First-principles data

In3Al3P4As2 (P3m1), neutral In vacancy defect (Vac_In) (site 1 of 3), 36-atom cell, μ_i = μ_i(pure element) by r2SCAN -> ΔE_f 4.6 eV
Ti3FeS6 (P-31c), neutral antisite Fe on the Ti sublattice (Fe_Ti) (site 2 of 2), 40-atom cell, μ_i = μ_i(pure element) by MACE-MPA-0 (machine-learned potential) -> ΔE_f 2.9 eV